First-principles data

DFT (r2SCAN) run on AgPdO2 (space group Pmmm) finished: luminous transmittance of a 10 nm thick film = 65 %, hyperbolic window width = 0.49 eV, average interband ε₂ between 800 and 2500 nm = 5.3
r2SCAN+U shifted to the HSE06 gap run on Hg2CrPaO6 (space group R-3) finished: n_o(589 nm) = 2.46, refractive index for 589 nm light polarised parallel to the c-axis = 2.31
DFT (r2SCAN) run on Y8Ge3AsS4 (space group R-3m) finished: ε″ (interband, 0.5 eV) = 3.2, ε″ (interband, 0.75 eV) = 5.1, ε″ (interband, 1 eV) = 6.5, ε″ (interband, 1.25 eV) = 9.5, ε″ (interband, 1.5 eV) = 11, ε″ (interband, 2 eV) = 9.4
DFT (r2SCAN) run on Mg4TiZn5 (space group P4/mmm) finished: N(E_F) = 0.38 per eV per atom
DFT (r2SCAN) run on KMnP (space group P4/nmm) finished: average K Bader charge = 0.74 e, average Mn Bader charge = 0.86 e, average P Bader charge = -1.59 e
r2SCAN with spin–orbit coupling run on C15H12N2OS (space group P-1) finished: valence-band spin-splitting energy = 0.00 meV, linear spin-splitting coefficient for holes = 0.00 eV Å, spin splitting Δ_CB = 0.00 meV, spin-splitting coefficient α for conduction electrons = 0.00 eV Å
r2SCAN+rVV10 run on NaPbScCl6 (space group P-31c) finished: volume per atom = 26.7 Å3/atom
DFT (r2SCAN) run on Ca2Ag3Zn4In (space group P-4m2) finished: ε″ (interband, 3 eV) = 4.6, ε″ (interband, 5 eV) = 4.1
DFT (r2SCAN) run on Ca2AuGa3 (space group Fmmm) finished: unscreened free-electron (Drude) plasma energy = 4.90 eV, lowest bare plasma energy over all polarisations = 4.20 eV, lowest plasmon frequency = 12.44 eV, plasmonic figure of merit −ε′/ε″ at 633 nm = 0.11, solar absorptivity of the opaque material = 36 %, luminous transmittance of a 10 nm thick film = 27 %
hybrid DFT (HSE06) run on CaBiCrO5 (space group P2_1/c) finished: calculated direct band gap = 2.28 eV, calculated band gap with SOC = 2.20 eV
r2SCAN+U run on Mn2SnF6 (space group C2/m) finished: energy above the hull (EAH) = 75 meV atom⁻¹, density = 4.00 g/cc, heat of formation with spin-orbit effects included = -2.696 eV/atom
DFT (r2SCAN) run on NdPt2Si2 (space group P4/nmm) finished: per-atom electron population of the occupied Nd(5d) states = 2.3, E_F-referenced center of mass of the occupied Nd 5d partial DOS = -2.88 eV, per-atom electron population of the occupied Pt(5d) states = 8.9, E_F-referenced center of mass of the occupied Pt 5d partial DOS = -4.40 eV, per-atom electron population of the occupied Si(3p) states = 2.8, E_F-referenced center of mass of the occupied Si 3p partial DOS = -4.11 eV
hybrid DFT (HSE06) run on Sr2H2IBr (space group P4mm) finished: calculated direct band gap = 4.53 eV, calculated band gap with SOC = 4.34 eV, calculated direct band gap with SOC = 4.41 eV
DFT (r2SCAN) run on TiTa2Mo (space group P4/mmm) finished: principal EFG component V_zz at the Ti site = 0.60 ×10²¹ V/m², asymmetry parameter of the electric field gradient at Ti = 0.00, unsigned quadrupole coupling constant (QCC) of Ti = 3.60 MHz, highest pure quadrupole resonance frequency of titanium = 0.772 MHz, principal EFG component V_zz at the Ta site = 0.78 ×10²¹ V/m², asymmetry parameter of the electric field gradient at Ta = 0.00
DFT (r2SCAN) run on GaSiP3 (space group Pnma) finished: interband absorption onset energy = 1.22 eV, solar absorptivity of the opaque material = 57 %, luminous transmittance of a 10 nm thick film = 26 %, hyperbolic window width = 0.00 eV, average interband ε₂ between 800 and 2500 nm = 1.0
r2SCAN+rVV10 run on RbMnAlTe3 (space group Cmcm) finished: spacing between the uppermost valence band and the next one of like spin = 0.69 eV
DFT (r2SCAN) run on Sc2Rh5Te (space group Pbam) finished: colour parameter L* = 81, a* value = -2, b* value = 4, metric chroma C*_ab = 4
DFT (r2SCAN) run on Ba7Ir12B12 (space group R-3m) finished: ε″ (interband, 3 eV) = 12, ε″ (interband, 5 eV) = 6.7
DFT (r2SCAN) run on Ni3Pt2Cu2 (space group C2/m) finished: ρλ figure of merit along the worst transport axis = 11.5 ×10⁻¹⁶ Ω m², spin polarization of the current = 48 %
r2SCAN+rVV10 run on Tl2PbHgCl4 (space group C2/m) finished: volume per atom = 29.5 Å3/atom
DFT (r2SCAN) run on Rb3NaIrO6 (space group R-3c) finished: unsigned quadrupole coupling constant (QCC) of Na = 4.22 MHz, highest pure quadrupole resonance frequency of sodium = 2.11 MHz, principal EFG component V_zz at the O site = -5.22 ×10²¹ V/m², asymmetry parameter of the electric field gradient at O = 0.96, unsigned quadrupole coupling constant (QCC) of O = 3.23 MHz, highest pure quadrupole resonance frequency of oxygen = 0.860 MHz
DFT (r2SCAN) run on Ba3La3Cu6O14 (space group Fmm2) finished: volume per atom = 13.6 Å3/atom
r2SCAN+rVV10 run on P2S5 (space group C2/c) finished: avg. Bader vol. (P) = 10.5 Å^3, avg. Bader vol. (S) = 27.9 Å^3
DFT (r2SCAN) run on Ti2AuN (space group R-3m) finished: bulk elastic modulus = 189 GPa
DFT (r2SCAN) run on TiFe4Si2 (space group P4_2/mnm) finished: Re ε_r at 633 nm wavelength = -1.7, imaginary permittivity ε″ at 633 nm = 27
DFT (r2SCAN) run on Sc4Sb2N (space group I4/mmm) finished: shortest Sc–N distance = 2.17 angstrom, shortest Sc–Sb distance = 2.96 angstrom
DFT (r2SCAN) run on GdNiC2 (space group Amm2) (remark: metallic, and in good metals electrons carry most of the heat) finished: Pugh ratio (K/G) = 1.61, compressional wave velocity = 6.07 km s⁻¹, transverse wave speed c_T = 3.54 km s⁻¹, average elastic wave velocity v_m = 3.92 km s⁻¹, Debye temperature T_D = 504 K, minimum phonon thermal conductivity = 1.4 W/mK
r2SCAN shifted to the HSE06 gap with spin–orbit coupling run on Cs3SrPb2F9 (space group P-3m1) finished: direct absorption edge (α = 1 μm⁻¹) = 4.38 eV, calculated offset of the absorption onset above the band gap = 0.04 eV, direct absorption edge (α = 10 μm⁻¹) = 5.17 eV, direct contribution to the absorption coefficient at 589 nm = 0.00 per μm, photovoltaic efficiency limit of a 0.5 μm film from direct optical transitions = 0.0 %
DFT (r2SCAN) run on YCu (space group Cmcm) finished: smallest copper–copper separation d_min = 2.66 angstrom, shortest Y–Cu distance = 2.85 angstrom
hybrid DFT (HSE06) run on SrGeTeO6 (space group P312) finished: calculated E_gap = 5.13 eV
r2SCAN+rVV10 shifted to the HSE06 gap run on CsHoZnTe3 (space group Cmcm) (remark: 4f levels left out) finished: calculated offset of the absorption onset above the band gap = 0.18 eV, direct absorption edge (α = 10 μm⁻¹) = 2.87 eV, direct contribution to the absorption coefficient at 589 nm = 0.0086 per μm, photovoltaic efficiency limit of a 0.5 μm film from direct optical transitions = 14.9 %
DFT (r2SCAN) run on Ti3Zn5 (space group Cmmm) finished: N(E_F) = 0.55 per eV per atom